[HSE] 4H-carborundum, pair made of O at an interstitial site and O at the C position, charge-state-specific ground-state geometry (remark: not checked against measurements): algebraically smallest eigenvalue of Pij, the elastic dipole tensor, in the 0 charge state (positive if the crystal expands) = 6.9 eV, middle principal value of the elastic dipole tensor Pij at q = 0 (positive = expands the crystal) = 10.3 eV, largest eigenvalue of the defect force-dipole tensor at charge 0 (positive when the defect expands the lattice) = 25.3 eV
[r²SCAN] rutile germanium(IV) oxide, Mn at the Ge position, charge-state-specific ground-state geometry (remark: the supercell may bias an open shell's anisotropy; not checked against measurements): algebraically smallest eigenvalue of Pij, the elastic dipole tensor, in the 0 charge state (positive if the crystal expands) = -0.7 eV, middle principal value of the elastic dipole tensor Pij at q = 0 (positive = expands the crystal) = -0.1 eV, largest eigenvalue of the defect force-dipole tensor at charge 0 (positive when the defect expands the lattice) = 0.3 eV
[DD-r2SCAN] elemental silicon, pair made of N at an interstitial site and N at an interstitial site, charge-state-specific ground-state geometry: algebraically smallest eigenvalue of Pij, the elastic dipole tensor, in the 0 charge state (positive if the crystal expands) = -3.8 eV, middle principal value of the elastic dipole tensor Pij at q = 0 (positive = expands the crystal) = 5.9 eV, largest eigenvalue of the defect force-dipole tensor at charge 0 (positive when the defect expands the lattice) = 22.7 eV
[GGA-PBEsol] L12 scandium trialuminide, Pd at the Al position (remark: not checked against measurements): lowest principal elastic dipole moment (positive sign: defect expands the lattice) = -2.7 eV, middle principal value of the elastic dipole tensor Pij (positive = expands the crystal) = 0.0 eV, elastic dipole tensor, max. principal value (> 0 for expansion) = 0.0 eV
[DD-r2SCAN] gallium mononitride, Na at the Ga position, charge-state-specific ground-state geometry (remark: not checked against measurements): lowest principal value of the defect elastic dipole, q = -1, Fermi energy at the valence-band maximum (expansion positive) = 8.9 eV, P2 (principal elastic dipole components ordered P1 ≤ P2 ≤ P3, positive = expansive), q = -1, EF = E_VBM = 11.2 eV, largest principal elastic dipole component, q = -1, Fermi level referenced to and set at the VBM (positive sign for lattice dilation) = 12.2 eV
[r²SCAN] aluminium nitride, pair made of O at the N position and Hf at the Al position, charge-state-specific ground-state geometry (remark: not checked against measurements): algebraically smallest eigenvalue of Pij, the elastic dipole tensor, in the 0 charge state (positive if the crystal expands) = 8.4 eV, middle principal value of the elastic dipole tensor Pij at q = 0 (positive = expands the crystal) = 15.4 eV, largest eigenvalue of the defect force-dipole tensor at charge 0 (positive when the defect expands the lattice) = 23.4 eV
[HSE] low quartz (silicon(IV) oxide), Pd at an interstitial site, in the lowest-energy configuration along its migration path (remark: a rival form or path lies close; the supercell may bias an open shell's anisotropy; not checked against measurements): lowest principal value of the defect elastic dipole, q = +1, Fermi energy at the valence-band maximum (expansion positive) = 1.0 eV, P2 (principal elastic dipole components ordered P1 ≤ P2 ≤ P3, positive = expansive), q = +1, EF = E_VBM = 1.8 eV, largest principal elastic dipole component, q = +1, Fermi level referenced to and set at the VBM (positive sign for lattice dilation) = 5.5 eV
[r²SCAN] β-Ga2O3 (C2/m), N on O's site next to a vacancy of Ga, in its lowest form at each charge (remark: not checked against measurements): lowest principal value of the defect elastic dipole, q = +4, Fermi energy at the valence-band maximum (expansion positive) = 1.2 eV, P2 (principal elastic dipole components ordered P1 ≤ P2 ≤ P3, positive = expansive), q = +4, EF = E_VBM = 3.2 eV, largest principal elastic dipole component, q = +4, Fermi level referenced to and set at the VBM (positive sign for lattice dilation) = 7.6 eV
[HSE] sinoite (disilicon dinitride oxide), pair made of an O-on-N antisite and F at the O position, charge-state-specific ground-state geometry (remark: not checked against measurements): lowest principal value of the defect elastic dipole, q = -2, Fermi energy at the valence-band maximum (expansion positive) = -13.2 eV, P2 (principal elastic dipole components ordered P1 ≤ P2 ≤ P3, positive = expansive), q = -2, EF = E_VBM = 11.1 eV, largest principal elastic dipole component, q = -2, Fermi level referenced to and set at the VBM (positive sign for lattice dilation) = 20.1 eV
[r²SCAN] cubic boron nitride (#216), pair made of H at an interstitial site and a missing B atom, charge-state-specific ground-state geometry (remark: not checked against measurements): algebraically smallest eigenvalue of Pij, the elastic dipole tensor, in the 0 charge state (positive if the crystal expands) = 4.2 eV, middle principal value of the elastic dipole tensor Pij at q = 0 (positive = expands the crystal) = 4.2 eV, largest eigenvalue of the defect force-dipole tensor at charge 0 (positive when the defect expands the lattice) = 8.1 eV
[HSE] monoclinic zirconium(IV) oxide, Ti at the Zr position, charge-state-specific ground-state geometry (remark: the supercell may bias an open shell's anisotropy; not checked against measurements): lowest principal value of the defect elastic dipole, q = -2, Fermi energy at the valence-band maximum (expansion positive) = -2.7 eV, P2 (principal elastic dipole components ordered P1 ≤ P2 ≤ P3, positive = expansive), q = -2, EF = E_VBM = 0.6 eV, largest principal elastic dipole component, q = -2, Fermi level referenced to and set at the VBM (positive sign for lattice dilation) = 8.2 eV
[GGA-PBEsol] alpha-aluminum(III) oxide, pair made of a missing Al atom and Hf at the Al position, in the lowest-energy configuration along its migration path (remark: not checked against measurements): lowest principal value of the defect elastic dipole, q = -2, Fermi energy at the valence-band maximum (expansion positive) = 15.5 eV, P2 (principal elastic dipole components ordered P1 ≤ P2 ≤ P3, positive = expansive), q = -2, EF = E_VBM = 18.2 eV, largest principal elastic dipole component, q = -2, Fermi level referenced to and set at the VBM (positive sign for lattice dilation) = 28.0 eV
[r²SCAN] hexagonal La2O3 (P-3m1), Co on La's site, in its lowest form at each charge (remark: the supercell may bias an open shell's anisotropy; not checked against measurements): algebraically smallest eigenvalue of Pij, the elastic dipole tensor, in the 0 charge state (positive if the crystal expands) = -8.7 eV, middle principal value of the elastic dipole tensor Pij at q = 0 (positive = expands the crystal) = -7.8 eV, largest eigenvalue of the defect force-dipole tensor at charge 0 (positive when the defect expands the lattice) = 0.8 eV
[DD-r2SCAN] zincblende SiGe (#216), pair made of F at an interstitial site and P at the Si position, ordered alloy, ground-state structure in each charge state (remark: not checked against measurements): algebraically smallest eigenvalue of Pij, the elastic dipole tensor, in the 0 charge state (positive if the crystal expands) = 0.7 eV, middle principal value of the elastic dipole tensor Pij at q = 0 (positive = expands the crystal) = 3.3 eV, largest eigenvalue of the defect force-dipole tensor at charge 0 (positive when the defect expands the lattice) = 3.9 eV
[r²SCAN] beta-trisilicon tetranitride, pair made of P at the Si position and C at the Si position, charge-state-specific ground-state geometry (remark: the supercell may bias an open shell's anisotropy; not checked against measurements): algebraically smallest eigenvalue of Pij, the elastic dipole tensor, in the 0 charge state (positive if the crystal expands) = -18.7 eV, middle principal value of the elastic dipole tensor Pij at q = 0 (positive = expands the crystal) = -15.3 eV, largest eigenvalue of the defect force-dipole tensor at charge 0 (positive when the defect expands the lattice) = 0.9 eV
[r²SCAN] monoclinic hafnium(IV) oxide, F at an interstitial site, charge-state-specific ground-state geometry (remark: not checked against measurements): lowest principal value of the defect elastic dipole, q = -1, Fermi energy at the valence-band maximum (expansion positive) = 1.5 eV, P2 (principal elastic dipole components ordered P1 ≤ P2 ≤ P3, positive = expansive), q = -1, EF = E_VBM = 4.5 eV, largest principal elastic dipole component, q = -1, Fermi level referenced to and set at the VBM (positive sign for lattice dilation) = 7.4 eV
[HSE] c-diindium trioxide, Re at the In position, charge-state-specific ground-state geometry (remark: the supercell may bias an open shell's anisotropy; not checked against measurements): lowest principal value of the defect elastic dipole, q = +1, Fermi energy at the valence-band maximum (expansion positive) = -4.5 eV, P2 (principal elastic dipole components ordered P1 ≤ P2 ≤ P3, positive = expansive), q = +1, EF = E_VBM = -4.5 eV, largest principal elastic dipole component, q = +1, Fermi level referenced to and set at the VBM (positive sign for lattice dilation) = -4.2 eV
[HSE] rhombohedral LaAlO3 (R-3c), Mg on Al's site, in its lowest form at each charge (remark: rough, as the host's stress is far from linear; the supercell may bias an open shell's anisotropy; not checked against measurements): lowest principal value of the defect elastic dipole, q = +1, Fermi energy at the valence-band maximum (expansion positive) = 3.4 eV, P2 (principal elastic dipole components ordered P1 ≤ P2 ≤ P3, positive = expansive), q = +1, EF = E_VBM = 11.3 eV, largest principal elastic dipole component, q = +1, Fermi level referenced to and set at the VBM (positive sign for lattice dilation) = 17.6 eV
[HSE] zinc monoxide, pair made of a missing Zn atom and N at the O position, charge-state-specific ground-state geometry (remark: not checked against measurements): lowest principal value of the defect elastic dipole, q = +1, Fermi energy at the valence-band maximum (expansion positive) = 11.6 eV, P2 (principal elastic dipole components ordered P1 ≤ P2 ≤ P3, positive = expansive), q = +1, EF = E_VBM = 12.6 eV, largest principal elastic dipole component, q = +1, Fermi level referenced to and set at the VBM (positive sign for lattice dilation) = 14.6 eV
[r²SCAN] HfZrO4 (Pc), S on O's site, an ordered alloy, in its lowest form at each charge (remark: not checked against measurements): algebraically smallest eigenvalue of Pij, the elastic dipole tensor, in the 0 charge state (positive if the crystal expands) = 1.8 eV, middle principal value of the elastic dipole tensor Pij at q = 0 (positive = expands the crystal) = 14.0 eV, largest eigenvalue of the defect force-dipole tensor at charge 0 (positive when the defect expands the lattice) = 22.0 eV
[r²SCAN] InGaZnO4 (P2/m), In on Zn's site, with its cations ordered, in its lowest form at each charge (remark: not checked against measurements): lowest principal value of the defect elastic dipole, q = +1, Fermi energy at the valence-band maximum (expansion positive) = 6.5 eV, P2 (principal elastic dipole components ordered P1 ≤ P2 ≤ P3, positive = expansive), q = +1, EF = E_VBM = 8.7 eV, largest principal elastic dipole component, q = +1, Fermi level referenced to and set at the VBM (positive sign for lattice dilation) = 12.7 eV
[r²SCAN] fluorite calcium difluoride, fluorine–calcium divacancy, charge-state-specific ground-state geometry (remark: not checked against measurements): lowest principal value of the defect elastic dipole, q = -1, Fermi energy at the valence-band maximum (expansion positive) = 3.9 eV, P2 (principal elastic dipole components ordered P1 ≤ P2 ≤ P3, positive = expansive), q = -1, EF = E_VBM = 5.7 eV, largest principal elastic dipole component, q = -1, Fermi level referenced to and set at the VBM (positive sign for lattice dilation) = 5.7 eV
[DD-r2SCAN] germanium, Mn at a substitutional site, charge-state-specific ground-state geometry: algebraically smallest eigenvalue of Pij, the elastic dipole tensor, in the 0 charge state (positive if the crystal expands) = -0.5 eV, middle principal value of the elastic dipole tensor Pij at q = 0 (positive = expands the crystal) = -0.5 eV, largest eigenvalue of the defect force-dipole tensor at charge 0 (positive when the defect expands the lattice) = 5.9 eV
[RPBE] MnP-type nickel monosilicide, pair made of a missing Ni atom and Zn at the Ni position, in the lowest-energy configuration along its migration path (remark: a rival form or path lies close; not checked against measurements): lowest principal elastic dipole moment (positive sign: defect expands the lattice) = -0.9 eV, middle principal value of the elastic dipole tensor Pij (positive = expands the crystal) = 0.7 eV, elastic dipole tensor, max. principal value (> 0 for expansion) = 2.8 eV